ZnInGaO₄ [R3m], oxygen monovacancy (V_O), ordered configuration, O site (1 Ga, 3 In neighbors), charge state q = 0, n_def = 1 × 10²⁰ cm⁻³, T = 300 K, BTE-RTA / r2SCAN + T-matrix and Boltzmann transport (remark: this method missed its lab check; the real, disordered material conducts heat much less well; a lower structure may have been missed; this charge state may not be the stable one) / phonon mean free path ℓ at which the normalised accumulated κ is 50% 220 nm